DFT results

melt-quenched amorphous Si4.3Te29O66.7 was studied in r²SCAN+rVV10 (remark: a learned potential made the glass), where its density equals 5.214 g/cm³, its Young's modulus equals 44.7 GPa, its mean coordination of the cations equals 4.14, its mean bond length equals 1.937 Å and its formation energy equals -1.32 eV/atom.
Within r²SCAN+rVV10, melt-quenched amorphous Si36.2Al5.9O11N46.9 (remark: a learned potential made the glass) is found to have a density of 2.994 g/cm³, a Young's modulus of 215 GPa, a mean coordination of the cations of 4.05, a mean bond length of 1.744 Å and a formation energy of -1.42 eV/atom.
amorphous Si59Na21P13Ge7 oxide was studied in r²SCAN+rVV10 (remark: a learned potential made the glass), where its density equals 2.432 g/cm³, its Young's modulus equals 51.4 GPa, its mean coordination of the cations equals 4.19, its mean bond length equals 1.808 Å and its formation energy equals -2.70 eV/atom.
amorphous cobalt-iron-tantalum-boron (47 at.% Co, 23 at.% Fe, 17 at.% Ta and 13 at.% B) was studied in r2SCAN (remark: a learned potential made the glass), where its density equals 10.44 g/cm³, its mean coordination equals 12.2, its mean bond length equals 2.534 Å and its formation energy equals 0.0225 eV/atom.
amorphous Ga17Se83 was studied in r²SCAN+rVV10 (remark: a learned potential made the glass), where its density equals 4.444 g/cm³, its Young's modulus equals 18.0 GPa, its mean coordination equals 2.48, its mean bond length equals 2.397 Å and its formation energy equals -0.187 eV/atom.
amorphous Hf55Ta45 oxide was studied in r²SCAN+rVV10 (remark: a learned potential made the glass), where its density equals 8.647 g/cm³, its Young's modulus equals 119 GPa, its mean coordination of the cations equals 6.16, its mean bond length equals 2.049 Å and its formation energy equals -3.38 eV/atom.
Within a learned potential, melt-quenched amorphous Ge2Se3 is found to have a density of 4.378 g/cm³, a number density of 34.49 atoms/nm³ and a mean coordination of 2.802.
melt-quenched amorphous Zr15.7Ta9.5Al5.9Si1.6O67.3 was studied in r²SCAN+rVV10 (remark: a learned potential made the glass), where its density equals 5.798 g/cm³, its Young's modulus equals 114 GPa, its mean coordination of the cations equals 5.79, its mean bond length equals 2.029 Å and its formation energy equals -3.33 eV/atom.
Within r²SCAN+rVV10, melt-quenched amorphous Sn22.7In12.8O64.5 (remark: a learned potential made the glass) is found to have a density of 6.604 g/cm³, a Young's modulus of 113 GPa, a mean coordination of the cations of 5.83, a mean bond length of 2.100 Å and a formation energy of -1.75 eV/atom.
Within r²SCAN+rVV10, amorphous Si83La17 oxynitride with 83% N (remark: a learned potential made the glass) is found to have a density of 3.794 g/cm³, a Young's modulus of 182 GPa, a mean coordination of the cations of 4.51, a mean bond length of 1.967 Å and a formation energy of -1.54 eV/atom.
amorphous tantalum-zirconium-boron (62 at.% Ta, 18 at.% Zr and 20 at.% B) was studied in r2SCAN (remark: a learned potential made the glass), where its density equals 12.84 g/cm³, its mean coordination equals 11.9, its mean bond length equals 2.890 Å and its formation energy equals -0.0426 eV/atom.
Within r²SCAN+rVV10, melt-quenched amorphous Sn24.5In6.5Zn5.1O63.9 (remark: a learned potential made the glass) is found to have a density of 6.553 g/cm³, a Young's modulus of 123 GPa, a mean coordination of the cations of 5.71, a mean bond length of 2.079 Å and a formation energy of -1.74 eV/atom.
Within r2SCAN, a-Co3TaZr (remark: a learned potential made the glass) is found to have a density of 10.37 g/cm³, a mean coordination of 12.3, a mean bond length of 2.742 Å and a formation energy of -0.0311 eV/atom.
Within r²SCAN+rVV10, amorphous Si67Ca33 oxynitride with 33% N (remark: a learned potential made the glass) is found to have a density of 2.809 g/cm³, a Young's modulus of 107 GPa, a mean coordination of the cations of 4.67, a mean bond length of 1.993 Å and a formation energy of -2.48 eV/atom.
melt-quenched amorphous In28.6Zn8.2Sn4.1O59.2 was studied in r²SCAN+rVV10 (remark: a learned potential made the glass), where its density equals 6.629 g/cm³, its Young's modulus equals 109 GPa, its mean coordination of the cations equals 5.36, its mean bond length equals 2.123 Å and its formation energy equals -1.73 eV/atom.
amorphous Ti50Zr33Ta17 was studied in r2SCAN (remark: a learned potential made the glass), where its density equals 7.240 g/cm³, its mean bond length equals 3.015 Å and its formation energy equals 0.151 eV/atom.